Computed values

According to PET-OMat-S+D3(BJ) (machine-learned potential), substitutional phosphorus on the selenium site in rhombohedral Zn7S4Se3 (space group R3) (1 in every 6 substituted) has an energy of substitution of 1.68 eV.
At the DFT-r2SCAN level, substitutional indium on the silicon site in monoclinic V2Si2O7 (space group C2/m) (1 in every 6 substituted) (remark: doubtful) shows an energy of substitution of 4.40 eV.